crystal  space group  case  method  remark  result  lab value
diamond cubic Si  -  point defect H_Si  DFT-HSE06  -  transition level above valence band (+1/0) 0.35 eV; transition level below conduction band (+1/0) 0.79 eV; transition level above valence band (0/-1) 0.85 eV; transition level below conduction band (0/-1) 0.29 eV  Si (Fd-3m): defect level below the conduction band 0.2 eV (for H, donor (0/+), isolated atomic hydrogen), defect level below the conduction band 0.16 eV (for H, donor, DLTS), defect level below the conduction band 0.6 eV (for H, acceptor (0/-), isolated atomic hydrogen), defect level below the conduction band 0.6 eV (for H, acceptor, H0/H- transition, isolated monatomic hydrogen, approximate, capacitance transient)
cubic Ba4Sb6O19  I23, #197  point defect Cl_O, Wyck. 2a, frac. coords. 0 0 0  r2SCAN with HSE06 band edges  further charges may be stable  transition level above valence band (+1/0) 2.73 eV  -
o-Zr3N4  -  point defect Nb_Zr, 4c lattice site at (0.07, 0.25, 0.12) in reduced coordinates  r2SCAN with HSE06 band edges  further charges may be stable  transition level above valence band (+1/0) 1.97 eV; transition level below conduction band (+1/0) 0.02 eV  -
monoclinic BaGa2Si2O8  C2/c, #15  point defect O_i  r2SCAN with HSE06 band edges  -  transition level above valence band (+2/+1) 0.26 eV  -
MoO3  Pna21  V on Mo's site  r2SCAN with HSE06 band edges  -  transition level above valence band (+3/+2) 1.35 eV; transition level below conduction band (+3/+2) 1.72 eV  -
1T-PtS2  P-3m1  F on S's site  DFT-HSE06  -  transition level above valence band (+1/0) 0.47 eV; transition level below conduction band (+1/0) 0.75 eV; transition level above valence band (0/-1) 0.95 eV; transition level below conduction band (0/-1) 0.27 eV  -
tetragonal Be2SnGeAs4  I-4, #82  point defect H_i  DFT-HSE06  -  transition level above valence band (+1/-1) 0.86 eV; transition level below conduction band (+1/-1) 0.44 eV  -
BaCa2Si3O9  P-1  Ca vacancy, site 2i at 0.27 0.22 0.49  DFT-HSE06  -  transition level above valence band (-1/-2) 1.41 eV; transition level below conduction band (-1/-2) 5.10 eV  -
orthorhombic Na2LuMoO4(PO4)  Ibca, #73  point defect Mo_Lu  r2SCAN with HSE06 band edges  -  transition level above valence band (0/-1) 5.10 eV; transition level below conduction band (0/-1) 0.61 eV  -
trigonal AgScSe2  P-3m1, #164  point defect V_Se  DD-RSH-CAM  further charges may be stable  transition level above valence band (+2/0) 0.73 eV; transition level below conduction band (+2/0) 0.99 eV  -
monoclinic ordered Ga0.75Al0.25N  Cm, #8  point defect Ga_i  r2SCAN with HSE06 band edges  -  transition level above valence band (+3/+1) 2.51 eV; transition level below conduction band (+3/+1) 1.22 eV  -
Na8GeAs4  Fd-3m  Al on Ge's site  DFT-HSE06  further charges may be stable  transition level above valence band (+1/0) 0.23 eV; transition level below conduction band (+1/0) 0.47 eV; transition level above valence band (0/-1) 0.38 eV; transition level below conduction band (0/-1) 0.33 eV  -